Sc4Ru2CuZn (R-3m, rhombohedral) by r²SCAN → nearest-neighbour bond length d(Sc–Cu) 2.76 Å, nearest-neighbour bond length d(Sc–Ru) 2.78 Å, nearest-neighbour bond length d(Sc–Zn) 2.81 Å
Sc2Mo2C3 (C2/m) by r²SCAN → nearest-neighbour bond length d(Mo–C) 2.02 Å, nearest-neighbour bond length d(Sc–C) 2.22 Å
Cu2CrS4 (Imma, orthorhombic) by r²SCAN → nearest-neighbour bond length d(Cu–S) 2.24 Å, nearest-neighbour bond length d(Cr–S) 2.37 Å
Mg3FeAl12Si4O24(BO3)4 (Pm, monoclinic) by r2SCAN+U → nearest-neighbour bond length d(B–O) 1.34 Å, nearest-neighbour bond length d(Si–O) 1.61 Å, nearest-neighbour bond length d(Al–O) 1.80 Å, nearest-neighbour bond length d(Mg–O) 1.94 Å, nearest-neighbour bond length d(Fe–O) 2.01 Å
ScPt2 (Pnma, orthorhombic) by r²SCAN → nearest-neighbour bond length d(Sc–Pt) 2.73 Å
Ca3Zn8Sn3 (Immm, orthorhombic) by r²SCAN → minimum Zn–Zn interatomic distance 2.48 Å, nearest-neighbour bond length d(Zn–Sn) 2.68 Å, nearest-neighbour bond length d(Ca–Zn) 3.11 Å, minimum Sn–Sn interatomic distance 3.18 Å
Ba2Ag5Al3 (Ibam, orthorhombic) by r²SCAN → nearest-neighbour bond length d(Ag–Al) 2.66 Å, nearest-neighbour bond length d(Ba–Ag) 3.30 Å
CaLaAg2 (P4/mmm) by r²SCAN → nearest-neighbour bond length d(Ca–Ag) 3.23 Å, nearest-neighbour bond length d(La–Ag) 3.27 Å